[ωB97X-D3(BJ)] gaseous MoClBr4⁻, triplet, anion of: tetrabromochloromolybdenum: zero-point energy = 0.130 eV, lowest harmonic wavenumber = 47 cm-1, highest harmonic wavenumber = 412 cm-1
[ωB97X-D3(BJ)] gaseous ReF6, name: rhenium hexafluoride: zero-point energy = 0.364 eV, lowest harmonic wavenumber = 103 cm-1, highest harmonic wavenumber = 783 cm-1
[ωB97X-D3(BJ)] gaseous Ga(hfac)⁻, doublet, anion of: (hexafluoroacetylacetonato)gallium: zero-point energy = 1.753 eV
[ωB97X-D3(BJ)] gaseous CuCl(NCMe)⁺, doublet, cation of: (acetonitrile)chlorocopper: zero-point energy = 1.313 eV, highest harmonic wavenumber = 3175 cm-1
[ωB97X-D3(BJ)] gaseous In(NH2)⁺, doublet, cation of: amidoindium: zero-point energy = 0.591 eV
[ωB97X-D3(BJ)] gaseous As(iPr)Cl2⁻, doublet, anion of: dichloro(isopropyl)arsine: zero-point energy = 2.609 eV
[ωB97X-D3(BJ)] gaseous TMCTS⁺, doublet, cation of: 2,4,6,8-tetramethylcyclotetrasiloxane: zero-point energy = 5.554 eV
[ωB97X-D3(BJ)] gaseous AlH(OtBu)⁺, singlet, rearranged, cation of: (tert-butoxo)hydridoaluminium: zero-point energy = 3.618 eV
[ωB97X-D3(BJ)] gaseous Mo(O)EtCl⁻, doublet, rearranged, anion of: chloro(ethyl)oxomolybdenum: zero-point energy = 1.735 eV
[ωB97X-D3(BJ)] gaseous TaCl2Br⁻, quartet, anion of: bromodichlorotantalum: zero-point energy = 0.065 eV
[ωB97X-D3(BJ)] gaseous SiEt(NMe2)2⁻, singlet, anion of: bis(dimethylamido)(ethyl)silicon: zero-point energy = 6.223 eV
[ωB97X-D3(BJ)] gaseous GeOCl⁺, singlet, cation of: chlorooxogermanium: zero-point energy = 0.120 eV
[ωB97X-D3(BJ)] gaseous PF4⁺, singlet, cation of: phosphorus tetrafluoride: zero-point energy = 0.398 eV, lowest harmonic wavenumber = 314 cm-1, highest harmonic wavenumber = 1180 cm-1
[ωB97X-D3(BJ)] gaseous InMe(NH2)2, name: diamido(methyl)indium: zero-point energy = 2.322 eV
[ωB97X-D3(BJ)] gaseous BaS⁺, doublet, cation of: barium monosulfide: zero-point energy = 0.022 eV, harmonic wavenumber = 349 cm-1
[ωB97X-D3(BJ)] gaseous SiCl2(OMe2)⁻, doublet, in loosely held pieces, anion of: dichloro(dimethyl ether)silicon: zero-point energy = 2.263 eV